Computed values

trigonal KNaCu2Se2 in P-3m1
functional: PET-OMAD-S+D3(BJ) (machine-learned potential)
highest zone-centre vibration of the computed cell: 240.6 cm⁻¹

tetragonal Li2CuPS4 in I-4
functional: HSE
highest zone-centre vibration of the computed cell: 536.3 cm⁻¹

Sr3CaTe4 in Cmmm
functional: GGA-PBEsol
highest zone-centre vibration of the computed cell: 177.8 cm⁻¹

monoclinic SiTe2 in C2/c
functional: HSE06+D3
highest zone-centre vibration of the computed cell: 427.8 cm⁻¹

cubic BaSrZrPdO6 in F-43m
functional: r²SCAN
highest zone-centre vibration of the computed cell: 784.9 cm⁻¹

orthorhombic La4TeSe3Cl4 in Fmm2
functional: rVV10
highest zone-centre vibration of the computed cell: 208.3 cm⁻¹

Na2SnCl4F2 in C2/m
functional: SevenNet-0 (machine-learned potential)
highest zone-centre vibration of the computed cell: 407.8 cm⁻¹

orthorhombic AlGaO3 in Cmc21
functional: HSE06+D3(BJ)
highest zone-centre vibration of the computed cell: 823.0 cm⁻¹